DFT results

Compound & Space group & System & Theory & Remark & Result \\
\hline
amorphous Al$_{2}$O$_{3}$ film surface with an areal OH density of 7.2/nm² & - & reaction nPrCOOH → C4H7O2* + H* (by O-H scission; nPrCOOH = butanoic acid), surface cell area 1.11 nm² & optB88-vdW//r2SCAN+rVV10 & not checked against measurements; one patch of a glass that a learned potential made; the slab has a lower form & reaction energy to the adsorbed products relative to the separated reactants (annealed surface) -1.53 eV \\
gaseous CoF2(NH2) & - & name: amidodifluorocobalt & B2GP-PLYP-D3(BJ)//ωB97X-D3(BJ) & not checked against measurements & first vertical ionization energy 10.53 eV; EA (vertical) 2.59 eV \\
Ge & Fd-3m & interstitial K at the coherent twin boundary on (111), charge +1, relative to its lowest site in the bulk & HSE06 on r2SCAN geometries (VASP) & not checked against measurements & segregation energy at a site with 6 germanium neighbours, 0.0 Å from the fault centre -1.264 eV \\
tetragonal (P42/nmc) HfO2 with Ti on 6.25% of the cation sites & - & clamped to the polar phase's (111) plane at 0% biaxial strain, in its own lowest orientation, one quasi-random Hf30Ti2O64 cell & r2SCAN+rVV10 & - & effective coordination number of Ti 4.4; mean bond length at Ti sites 1.893 Å; effective coordination number of Hf 6.4; mean bond length at Hf sites 2.126 Å; effective coordination number of O 3.2; mean bond length at O sites 2.110 Å \\
reaction MoCl$_{4}$* + Zn* → MoCl$_{3}$* + ZnCl* on the Mo(110) surface & - & - & harmonic transition-state theory on r2SCAN+rVV10//rev-vdW-DF2 & the same calculation in rev-vdW-DF2 missed its lab check on barriers; only an estimate, as no saddle converged & log10(k$_{f}$/s⁻¹) at 200 °C, per site at unit coverages 3.9; log10(k$_{f}$/s⁻¹) at 300 °C, per site at unit coverages 5.7; log10(k$_{f}$/s⁻¹) at 400 °C, per site at unit coverages 6.9; lg(k$_{rev}$/s⁻¹) at 300 °C, site-normalised, unit coverages 13.1 \\
W-substituted anatase TiO$_{2}$ with 2 of the Ti atoms replaced and 1 removed in every 8 formula units & - & lowest-energy configuration in the search, zero-stress geometry, symmetry P2, a ≤ b along the parent anatase axes, single-domain crystal at constant strain, 0 K & GGA-PBEsol & the same calculation in r2SCAN+rVV10 missed its lab check; the cell is polar, so this may be a frozen ferroelectric's response & Tr(ε$_{static}$)/3 43.0; static dielectric tensor component ε$_{aa}$ 54.1; b-axis static k value 54.1; static k value in the c direction 20.9 \\
supported Mo_4 cluster on bare β-phase Si$_{3}$N$_{4}$(0001) & - & lowest-energy isomer identified, without surface reaction & rev-vdW-DF2 & the same calculation in r2SCAN+rVV10 missed its lab check; an atom lies within the surface; the surface is metastable, as it has a lower form & E$_{b}$ = [n E$_{adatom}$/slab − E$_{cluster}$/slab − (n − 1) E$_{slab}$]/n 0.14 eV; detachment energy of one atom to an isolated adatom -0.08 eV; formation energy per atom relative to the bulk metal 0.92 eV; E$_{b}$/n relative to isolated gas-phase atoms (positive = bound) 5.84 eV; dissociation energy into adsorbed 2-atom and 2-atom clusters -1.23 eV \\
amorphous In-Ga-Zn oxide (In:Ga:Zn = 2:2:1) & - & O atom (bonded to 1 In, 1 Ga and 2 Zn at 1.80 to 2.31 Å), defect-free, quenched sample 8 & LAK on r2SCAN geometries & such values missed their lab check; a learned potential made the glass & oxygen-17 quadrupolar coupling C_Q -3.22 MHz \\